Simulation summary

ZrSi₃O₈ [No. 156] by r²SCAN+rVV10 => conduction-band effective mass 0.73 m0
Sc₃Ga₂AlN₆ [No. 8], +1.6% (100) biaxial strain, out-of-plane dimension fixed by AM05 => conduction-band effective mass 0.31 m0
HgSe [No. 154] by PBE (remark: doubtful) => conduction-band effective mass 0.73 m0 [experimental value: HgSe (zinc blende, F-43m): electron mass 0.03 m_e]
TiO₂ [No. 180], under biaxial strain of +1% in the (101̄0) plane by GLLB-SC => conduction-band effective mass 1.43 m0 [experimental value: unstrained TiO2 (anatase, I41/amd): electron mass 1 m_e (single crystal)]
ZnTiO₃ [No. 12] by PBEsol (remark: doubtful) => conduction-band effective mass 2.65 m0
MgO [No. 186], at the lattice parameters of ZnO by PBE => conduction-band effective mass 0.34 m0
ordered Sn₀.₂₅Ge₀.₇₅Se₀.₇₅Te₀.₂₅ [No. 6], under +1.8% shear between [100] and [010] by LDA (remark: doubtful: the gap is so narrow that the bands may be inverted) => conduction-band effective mass 0.25 m0
CaPbF₄ [No. 123] by PBE (remark: doubtful) => conduction-band effective mass 0.87 m0